{"formula": "CdPd", "sg": "Pnma", "xc": "rev-vdW-DF2", "remark": "doubtful: it includes the strain energy of another functional's geometry", "formation energy from the elements [eV atom⁻¹]": -0.33}
{"formula": "InAsS", "sg": "P2_1/m", "xc": "AM05", "remark": "doubtful: it includes the strain energy of another functional's geometry", "formation energy from the elements [eV atom⁻¹]": -0.28}
{"formula": "TiVGe", "sg": "P4/nmm", "xc": "PET-OMat-S (machine-learned potential)", "C11 [GPa]": 166.0, "C12 [GPa]": 172.3, "C13 [GPa]": 92.31, "C33 [GPa]": 290.4, "C44 [GPa]": 76.61}
{"formula": "Zn5S2SeTe2", "sg": "Cm", "case": "+2% (001) biaxial strain, out-of-plane dimension fixed", "xc": "PBEsol", "lowest Γ-point phonon frequency excluding acoustic modes (imaginary reported as negative) [cm-1]": 51.36}